{"formula": "AgCl", "sg": "F-43m", "case": "+3% uniaxial strain along [110]", "xc": "GW (G0W0 from PBE)", "calculated bandgap [eV]": 2.78, "experiment": "unstrained AgCl (rock-salt, Fm-3m): band gap 3.2 eV (300 K, indirect)"}